First-principles data

At the DFT-r2SCAN level, WMoRhIr in Pmmm shows a C44 of 216 GPa, a C55 of 277 GPa and a C66 of 221 GPa.
At the r²SCAN+rVV10 level, Eu(NH3)2(BH4)2 in Pbcn shows a Eu local moment of 6.74 μ_B.
According to DFT-HSE06, CsLaNb2O7 in P4/mmm has a theoretical band gap of 3.07 eV.
At the DFT-r2SCAN level, Sc2FePdC in P4/mmm shows a maximum ρλ over the transport axes of 15.0 ×10⁻¹⁶ Ω m².